First-principles data

r²SCAN run on monoclinic HfO2, In_{Hf}–Cu_{i}, q = +2 (remark: such values missed their lab check, which had only other elements) finished: initial-state ΔBE(Hf 4f) vs. defect-free crystal (single atom at r = 3.1 Å from defect center) = 0.57 eV, initial-state ΔBE(Hf 4f) vs. defect-free crystal (single atom at r = 3.4 Å from defect center) = 0.62 eV, initial-state ΔBE(Hf 4f) vs. defect-free crystal (single atom at r = 3.9 Å from defect center) = 0.59 eV
r²SCAN run on hafnon (HfO4Si), Al_{Si}–Al_{Si}, q = 0 (remark: such values missed their lab check, which had only other elements; the frozen core may make Hf's shifts 10 to 20% too large) finished: initial-state ΔBE(Hf 4f) vs. defect-free crystal (single atom at r = 2.8 Å from defect center) = -0.55 eV, initial-state ΔBE(Hf 4f) vs. defect-free crystal (single atom at r = 3.0 Å from defect center) = -0.01 eV, initial-state ΔBE(Hf 4f) vs. defect-free crystal (single atom at r = 4.0 Å from defect center) = -0.27 eV, initial-state ΔBE(Hf 4f) vs. defect-free crystal (single atom at r = 4.3 Å from defect center) = 0.02 eV
r²SCAN run on ordered Hf0.5Zr0.5O2 (space group Pc), Al_{Zr}–Y_{Zr}, ferroelectric orthorhombic phase with alternating (001) planes of Hf and Zr, q = 0 (remark: such values missed their lab check, which had only other elements) finished: initial-state ΔBE(Hf 4f) vs. defect-free crystal (single atom at r = 4.6 Å from defect center) = -0.02 eV, initial-state ΔBE(Hf 4f) vs. defect-free crystal (single atom at r = 5.3 Å from defect center) = -0.24 eV, initial-state ΔBE(Zr 3d) vs. defect-free crystal (single atom at r = 5.4 Å from defect center) = -0.22 eV